## bixbyite In2O3 (Ia-3), Ru on In's site, charge +2, spin 3/2, on the In site with 6 O at a mean 2.18 Å, about S6 symmetry, nucleus: In with 6 O at 2.10 to 2.33 Å, 3.36 Å from the atom with the most spin, mean of 6 alike
PBEsol on HSE06 geometries results
remark: the isotropic part lacks core polarization
isotropic part of the ¹¹⁵In hyperfine interaction: 52.8 MHz
axial hyperfine parameter b for indium-115 (with A∥ = a + 2b): 3.00 MHz

## InGaZnO4 (P2/m), vacancy of Zn next to a vacancy of Zn, Ga and Zn ordered in rows, charge -1, spin 1/2, about C1 symmetry, nucleus: In with 6 O at 2.08 to 2.27 Å, 4.67 Å from the atom with the most spin
DD-PBE0 on HSE06 geometries results
remark: the isotropic part lacks core polarization
isotropic part of the ¹¹⁵In hyperfine interaction: -1.05 MHz
axial hyperfine parameter b for indium-115 (with A∥ = a + 2b): 0.54 MHz